At the DFT-r2SCAN level, the (001) surface of Y5Ru2Bi [I4/mcm] shows a surface energy per unit area of 0.64 J m-2. At the r2SCAN+D4 level, the Y3C2(0001) surface [P-3m1] shows a surface energy per unit area of 0.63 J m-2. According to DFT-r2SCAN, the Ba3Ca2Ge2N6(11-1) surface [C2/m] has a surface energy per unit area of 0.70 J m-2. At the DFT-r2SCAN level, the SrFe2O4(110) surface [P2_1/c] (remark: may be polar) shows a surface energy per unit area of 1.07 J m-2. According to DFT-r2SCAN, the Rb3ReO5(111) surface [P2_1/c] (remark: perhaps lowered by a distortion) has a surface energy per unit area of 0.22 J m-2. At the r2SCAN+rVV10 level, the tungsten sulfoselenide(10-11) surface [P-6m2] (remark: may be polar) shows a surface energy per unit area of 1.46 J m-2. According to DFT-r2SCAN, the (021) surface of AlNbO3 [Pmn21] (remark: may be polar) has a surface energy per unit area of 1.78 J m-2. According to r2SCAN+rVV10, the (10-1) surface of InV3O9 [C2/m] has a surface energy per unit area of 0.68 J m-2.